1. stibnite-type BiSbSe3: r²SCAN+rVV10 ΔHf -0.36 eV per atom
2. Cs2CoF5 (P4/mmm, tetragonal): hybrid DFT (HSE06) net magnetic moment μ 0.00 μB per atom
3. KCuZnTe2 (I-4m2): r²SCANh volume 27.4 Å^3/atom
4. L12 ZrIr3 (Pm-3m, cubic): the RPA on a reaction (on r²SCAN's orbitals) −ΔE_RPA for H2 uptake 0.00 eV per molecule
5. YZnAsO (P4/nmm, tetragonal): a photovoltaic cell's simulation (drift-diffusion, with HSE06's gap and AMSET on r²SCAN's bands) ηPV (450 nm laser illumination) 35.42 %, J–V curve fill factor at a laser wavelength of 450 nm 83 %, short-circuit responsivity under a 450 nm laser 347 mA/W, open-circuit photovoltage under laser excitation at 450 nm 1.23 V
6. MgZn3O4 (Pm-3m), (100) surface: DFT (r2SCAN) surface energy γ 0.90 J/m^2
7. B2 MnNi (Pm-3m), (111) surface: DFT (r2SCAN) surface energy γ 2.27 J/m^2
8. (101)-oriented chalcopyrite CuGaTe2 surface: r²SCAN+rVV10 surface energy γ 0.57 J/m^2
9. Ni3AlO6 (P-3m1, trigonal): PBEsol+DMFT at 600 K magnetic-ion contribution to the states at the poorer edge of that gap 0.00 %
10. Ti5In4Al (P4/mmm), (105) surface: DFT (PBEsol) vacuum work function 4.35 eV
11. NaTl2InF6 (Fm-3m, cubic): DFT (r2SCAN) K0 49 GPa
12. Nb10C7 (C2/m): DFT (r2SCAN) ρ_calc 7.60 g/cc, ΔE vs. competing phases 48 meV atom⁻¹, cohesive energy 7.53 eV per atom, Fermi-level density of states 0.34 per eV per atom